compound, theory, remark, Fermi-surface average of vF [10⁵ m/s]
α-Ti, rev-vdW-DF2, doubtful, 2.600